Calculated properties

r2SCAN predicts that wurtzite-derived Zn2PN3 has an average sound velocity vm of 4.91 km/s, a max. P-wave velocity VP over all directions of 8.29 km/s, a minimum acoustic velocity v_min over all propagation directions of 4.12 km/s, an acoustic impedance Z (polycrystal) of 42.5 MRayl and a Cahill minimum thermal conductivity κ_min at 300 K of 1.45 W/m·K. r2SCAN gives Gd3SbO3 (#12) an average sound velocity vm of 2.67 km/s, a max. P-wave velocity VP over all directions of 4.90 km/s, a minimum acoustic velocity v_min over all propagation directions of 2.24 km/s, an acoustic impedance Z (polycrystal) of 35.7 MRayl and a Cahill minimum thermal conductivity κ_min at 300 K of 0.67 W/m·K.